Simulation summary

Formula  Symmetry  System  Theory  Remark  top zone-centre optical mode [cm⁻¹]
wurtzite-stannite Cu<sub>2</sub>CdSiS<sub>4</sub>  -  on the lattice of MnCu2SiS4  HSE  without LO-TO splitting  547
CdCu<sub>2</sub>SiS<sub>2</sub>Te<sub>2</sub>  #42  -  PET-OMat-S (machine-learned potential)  without LO-TO splitting  416